Computed values

DFT (r2SCAN) gives Er2SnSb2 (space group #129) (remark: 4f levels left out) a calculated band gap of 0.0 eV. DFT (r2SCAN) predicts that EuLu2O4 (space group Cmcm) has an energy of formation of -3.6 eV per atom. a learned potential, on a structure that the potential relaxed and DFT didn't predicts that Mn2Fe3VO8 (space group C2/m) has a volume by a learned potential, on a structure that it relaxed and DFT didn't of 10.80 Å³ per atom, a formation energy by a learned potential, on a structure that it relaxed and DFT didn't of -1.983 eV per atom and an energy above rivals by a learned potential, on a structure that it relaxed and DFT didn't of 35 meV per atom. r2SCAN+U+rVV10 predicts that InTi2Cl6 (space group #12) has a density of 2.85 g/cm³ and an energy above competing phases of 23 meV/atom.